{"compound": "a-HfO2 with 6.7 F/nm²", "system": "reaction Ru(tmm)(CO)3 → Ru(tmm)(CO)2* + CO (Ru(tmm)(CO)3 = tricarbonyl(trimethylenemethane)ruthenium), simulation cell cross-section 1.19 nm²", "method": "optB88-vdW//r2SCAN+rVV10", "remark": "r2SCAN+rVV10 missed its lab check on barriers; one patch of a glass that a learned potential made; the slab has a lower form", "activation barrier relative to the adsorbed state [eV]": 1.65, "transition-state energy referenced to the reactants at infinite separation [eV]": 0.57}
{"compound": "dried amorphous SiO2, with strained, exposed Si and 1.4 free OH per nm²", "system": "reaction O-H* + Hf(MeCp)2Me(OMe) → O-Hf(MeCp)2(OMe)* + CH4 (Hf(MeCp)2Me(OMe) = methoxo(methyl)bis(methylcyclopentadienyl)hafnium), 1.45 nm² cell", "method": "HSE06-D3(BJ)//r2SCAN+rVV10", "remark": "r2SCAN+rVV10 missed its lab check on barriers; one patch of a glass that a learned potential made; the slab has a lower form", "activation barrier relative to the adsorbed state [eV]": 1.79, "transition-state energy referenced to the reactants at infinite separation [eV]": -0.44}
{"compound": "Si(100)-(2×1):OH,H (one pair per dimer, OH confined to one side of the dimer row)", "system": "reaction O-H* + RuCp2 → O-Ru(C5H5)* + CpH (RuCp2 = bis(cyclopentadienyl)ruthenium), simulation cell cross-section 1.18 nm²", "method": "r2SCAN+rVV10", "remark": "this method missed its lab check on barriers", "activation barrier relative to the adsorbed state [eV]": 2.21, "transition-state energy referenced to the reactants at infinite separation [eV]": 1.34}
{"compound": "clean TiN(100) surface", "system": "reaction 2 PC6H6O3* → PC6H6O2* + PC6H5O3* + HO* at a full inhibitor layer of phenylphosphonic acid (bound by PhPO3H2 → PC6H6O3* + ½ H2; 4.5 per nm²), simulation cell cross-section 1.78 nm²", "method": "r2SCAN+rVV10", "remark": "this method missed its lab check on layers' densities and losses; a higher saddle may lie on the way; other bonds change too", "barrier height [eV]": 2.06}
{"compound": "amorphous Si3N4 surface with 4.3 NH2 nm⁻² and 4.3 NH nm⁻²", "system": "reaction N-H* + Rh(acac)3 → N-Rh(acac)2* + Hacac (Rh(acac)3 = tris(acetylacetonato)rhodium), simulation cell cross-section 2.33 nm²", "method": "rev-vdW-DF2//r2SCAN+rVV10", "remark": "r2SCAN+rVV10 missed its lab check on barriers; a lower path may exist; its edge-sharing tetrahedra may be unusually reactive; one patch of a glass that a learned potential made; the slab has a lower form", "activation barrier relative to the adsorbed state [eV]": 1.58, "transition-state energy referenced to the reactants at infinite separation [eV]": 0.65}
{"compound": "bare W(110)", "system": "reaction MoO2Br2 → MoO2Br* + Br*, 1.13 nm² cell", "method": "rev-vdW-DF2//r2SCAN+rVV10", "remark": "r2SCAN+rVV10 missed its lab check on barriers; a higher saddle may lie on the way; a lower, reacted state exists; the saddle may be that of another motion", "activation barrier relative to the adsorbed state [eV]": -0.01}
{"compound": "Mo(PhEt)2-exposed amorphous Al2O3 (7.2 OH·nm⁻²) carrying O-Mo(PhEt)(PhEt·H)* from reaction with O-H*", "system": "reaction Mo(PhEt)(PhEt·H)* + H2 → Mo(PhEt·H)(H2)* + PhEt, simulation cell cross-section 2.22 nm²", "method": "optB88-vdW//r2SCAN+rVV10", "remark": "not checked against measurements; a lower path may exist; one patch of a glass that a learned potential made; the slab has a lower form", "activation barrier relative to the adsorbed state [eV]": 1.12, "transition-state energy referenced to the reactants at infinite separation [eV]": 1.04}
{"compound": "wz-CoO(0001) with 5.7 bridging OH nm⁻², as a model of the native oxide on cobalt", "system": "reaction C4H9O3P* + H* → C4H10 + O3P* at a full inhibitor layer of butylphosphonic acid (bound by BuPO3H2 → PC4H10O3* + H*; 2.8 per nm²), simulation cell cross-section 1.40 nm²", "method": "optB88-vdW//r2SCAN+rVV10", "remark": "r2SCAN+rVV10 missed its lab check on layers' densities and losses; other bonds change too; this method nearly closes the oxide's gap", "barrier height [eV]": 2.81}
{"compound": "0.25 ML O(hcp)/Ru(0001) in the (2×2) phase", "system": "reaction HfCp(NMe2)3 → Hf(NMe2)3* + C5H5* (HfCp(NMe2)3 = (cyclopentadienyl)tris(dimethylamido)hafnium), simulation cell cross-section 1.01 nm²", "method": "r2SCAN+rVV10", "remark": "this method missed its lab check on barriers; crowded by its periodic images; from a constrained structure, not a true saddle; the adsorbed molecule has a nearly broken bond", "activation barrier relative to the adsorbed state [eV]": 0.80}
{"compound": "Si0.5Ge0.5(100)(2×1) at 1 ML H coverage (one H on each dimer atom)", "system": "reaction Ge-H* + MoO2Cl2 → Ge-MoO2Cl* + HCl, simulation cell cross-section 1.22 nm²", "method": "r2SCAN+rVV10", "remark": "this method missed its lab check on barriers; one random arrangement of the alloy", "activation barrier relative to the adsorbed state [eV]": 1.14, "transition-state energy referenced to the reactants at infinite separation [eV]": 0.68}
{"compound": "Ge(100)-(2×1) with H-Ge-Ge-H surface dimers (one H per dimer atom)", "system": "reaction Ge-H* + MoF6 → Ge-F* + MoHF5, simulation cell cross-section 1.28 nm²", "method": "optB88-vdW//r2SCAN+rVV10", "remark": "r2SCAN+rVV10 missed its lab check on barriers; a higher saddle may lie on the way; an electron probably moves on adsorption; the path was followed in a higher electronic state", "activation barrier relative to the adsorbed state [eV]": 1.05}